Calculated properties

crystal & system & theory & remark & result \\
\hline
a-SiO$_{2}$ substrate with 4.1 Si-CH$_{3}$ sites per square nanometre & (1-ethyl-1,4-cyclohexadiene)(ethylbenzene)ruthenium adsorbed, 1.45 nm² supercell & r2SCAN+rVV10 & one patch of a glass that a learned potential made; the slab may have a lower form & difference in cell dipole moment, after minus before adsorption (positive if its positive end points outward) -0.24 e Å; zero-point energy correction to the adsorption energy 0.02 eV; entropy change on adsorption (harmonic approximation, 250 °C, 1 bar) -199 J/(mol K) \\
clean copper (111) surface & dichlorodimethylsilane adsorbed, 0.88 nm² supercell & r2SCAN+rVV10 & - & difference in cell dipole moment, after minus before adsorption (positive if its positive end points outward) 0.60 e Å; ΔΦ -1.21 eV; zero-point energy correction to the adsorption energy -0.01 eV; entropy change on adsorption (harmonic approximation, 250 °C, 1 bar) -149 J/(mol K) \\